1. MnTi3O6 (space group I4_1/amd, No. 141), neutral vacancy on the O sublattice, oxygen-rich environment: r²SCAN formation enthalpy 5.60 eV
2. LiAl5Te4 (space group I-4, No. 82), neutral vacancy on the Al sublattice, aluminum-rich environment: r²SCAN+rVV10 formation enthalpy 1.31 eV
3. GaZr4N4 (space group Cmcm, No. 63), neutral vacancy on the Ga sublattice, gallium-rich environment: r²SCAN formation enthalpy -0.19 eV
4. chalcopyrite CuFeS2, neutral vacancy on the Cu sublattice, copper-rich environment: r²SCAN formation enthalpy 1.18 eV
5. Ti8Ru13Ge7 (space group Cm), neutral Ti vacancy, Ti-rich: r²SCAN formation enthalpy 0.06 eV
6. BaLa3Al4O12 (space group Im-3m), neutral O vacancy, O-rich: r²SCAN formation enthalpy 0.30 eV
7. SbPS3 (space group P21/c), neutral Sb vacancy, Sb-rich: r²SCAN+rVV10 formation enthalpy 1.60 eV
8. Y2Mn3Te3O18 (space group P321, No. 150), neutral vacancy on the O sublattice, oxygen-rich environment: r²SCAN+rVV10 formation enthalpy 2.46 eV
9. PtSe4 (space group P2_1/c, No. 14), neutral vacancy on the Se sublattice, selenium-rich environment: r²SCAN+D4 formation enthalpy 1.00 eV
10. TiNb7N12 (space group Pmm2, No. 25), neutral vacancy on the N sublattice, nitrogen-rich environment: r²SCAN formation enthalpy 1.10 eV
11. SrCa2B12O21 (space group Pmn2_1, No. 31), neutral vacancy on the Ca sublattice, calcium-rich environment: r²SCAN formation enthalpy 11.20 eV
12. hexagonal BaAl2O4 (space group P6_3, No. 173), neutral vacancy on the O sublattice, oxygen-rich environment: r²SCAN formation enthalpy 6.38 eV
13. CdGa39N40 (space group I-4, No. 82), neutral vacancy on the N sublattice, nitrogen-rich environment: r²SCAN formation enthalpy 0.32 eV
14. Na2Mn2Si2O7 (space group P2_1/c, No. 14), neutral vacancy on the O sublattice, oxygen-rich environment: r²SCAN+U formation enthalpy 5.55 eV
15. LuYTe3 (space group R3m, No. 160), neutral vacancy on the Te sublattice, tellurium-rich environment: HSE06+D3 formation enthalpy 3.86 eV
16. YIn2(BO3)3 (space group P-3c1, No. 165), neutral vacancy on the O sublattice, oxygen-rich environment: HSE06 formation enthalpy 5.81 eV
17. Ta2Te3O14 (space group P2_1/c, No. 14), neutral vacancy on the O sublattice, oxygen-rich environment: r²SCAN formation enthalpy 2.38 eV
18. SbB4As3O16 (space group P-4), neutral O vacancy, O-rich: r²SCAN formation enthalpy 1.89 eV
19. Hf4AgHg (space group P4/mmm, No. 123), neutral vacancy on the Hg sublattice, mercury-rich environment: r²SCAN+rVV10 formation enthalpy 1.60 eV
20. Nd15Al16O48 (space group R32, No. 155), neutral vacancy on the O sublattice, oxygen-rich environment: r²SCAN formation enthalpy -0.09 eV
21. NaBa2OsO6 (space group Fm-3m), neutral O vacancy, O-rich: r²SCAN formation enthalpy 2.29 eV
22. Cs4BeGa3Ti3O12(AsO4) (space group P1), neutral O vacancy, O-rich: HSE06 formation enthalpy 2.13 eV
23. FeNi2Rh (space group P4/mmm, No. 123), neutral vacancy on the Fe sublattice, iron-rich environment: r²SCAN formation enthalpy 2.51 eV
24. Lu2MoO6 (space group C2/c, No. 15), neutral vacancy on the O sublattice, oxygen-rich environment: r²SCAN formation enthalpy 4.37 eV
25. KHf2N3 (space group I4/mmm, No. 139), neutral vacancy on the N sublattice, nitrogen-rich environment: r²SCAN formation enthalpy 4.39 eV
26. Li6ThZr2N6 (space group P-31m, No. 162), neutral vacancy on the N sublattice, nitrogen-rich environment: r²SCAN formation enthalpy 4.44 eV
27. Pd12ZnSb3 (space group P4/mmm, No. 123), neutral vacancy on the Zn sublattice, zinc-rich environment: r²SCAN formation enthalpy 2.34 eV
28. K3LaIr6O19 (space group R3, No. 146), neutral vacancy on the O sublattice, oxygen-rich environment: r²SCAN formation enthalpy -0.04 eV
29. Sr6GeAsN2 (space group Pmn2_1, No. 31), neutral vacancy on the N sublattice, nitrogen-rich environment: r²SCAN formation enthalpy 0.15 eV
30. CuZn2AlSe4 (space group I-42m), neutral Zn vacancy, Zn-rich: r²SCAN formation enthalpy 2.39 eV
31. LiCa2InAs2Te (space group C2/m, No. 12), neutral vacancy on the Te sublattice, tellurium-rich environment: r²SCAN+rVV10 formation enthalpy 4.06 eV
32. Be13C5N2 (space group Pnnm, No. 58), neutral vacancy on the N sublattice, nitrogen-rich environment: r²SCAN formation enthalpy 5.42 eV